| crystal | symmetry | system | theory | remark | formation energy [eV/atom] | experiment |
|---|---|---|---|---|---|---|
| tetragonal RuCuAl2 | P4/mmm | - | DFT (PBE) | - | -0.50 | - |
| Bi2Sb2Se3Te3 | Cm | sheet, 1 layer | SevenNet-l3i5+D3(BJ) (machine-learned potential) | - | -0.19 | - |
| alpha-AgF2 | Pbca | sheet, 1 layer | PBE+D3(BJ) | - | -0.95 | - |
| monoclinic Cd3Hg3SeS2Te3 | Cm | - | DFT (PBEsol) | - | -0.28 | - |
| trigonal cesium hexafluorostannate(IV) (Cs2SnF6) | P-3m1 | - | PET-MAD-S 1.6 (machine-learned potential) | - | -3.03 | - |
| rhombohedral scandium orthoaluminate (ScAlO3) | R32 | - | DFT (PBEsol) | doubtful: it includes the strain energy of another functional's geometry | -3.31 | - |
| orthorhombic Pd3Cu3In2 | Pmm2 | - | r2SCAN meta-GGA | - | -0.31 | - |
| rhombohedral Ag5CuSn6 | R-3 | - | optB88-vdW | doubtful: it includes the strain energy of another functional's geometry | 0.03 | - |
| monoclinic BaAgCuO2 | C2/c | - | DFT (PBE) | - | -1.26 | - |
| rhombohedral GeSe | R3m | - | vdW-DF-C09 | doubtful: it includes the strain energy of another functional's geometry | -0.31 | GeSe (Pnma): formation enthalpy -50.3 kJ/mol (298.15 K) |
| monoclinic CdMnCl4 | P2/m | - | DFT-LDA | doubtful: it includes the strain energy of another functional's geometry | -1.10 | - |
| orthorhombic FeBiI | Pmn21 | - | DFT (PBEsol) | - | 0.08 | - |
| In5GaSe6 | - | nanosheet | PET-MAD-S 1.6 (machine-learned potential) | - | -0.66 | - |
| trigonal HfSeTe | P3m1 | - | DFT-LDA | - | -1.07 | - |
| monoclinic Sn3S2Se4 | Cm | nanosheet, 1-layer-thick film | PBE+D3(BJ) | - | -0.34 | - |
| monoclinic CsAg2Cl2I | P21/m | - | PET-OMat-S (machine-learned potential) | - | -1.05 | - |